Computed values

Calculations on MnFeTe₂ in P-3m1 with MACE-MPA-0 (machine-learned potential) yield a shear modulus (Hill average) of 31.10 GPa, a Young's modulus (Hill average) of 75.71 GPa, an elastic constant C11 of 84.31 GPa, an elastic constant C12 of 23.17 GPa, an elastic constant C13 of 29.07 GPa and an elastic constant C33 of 70.65 GPa.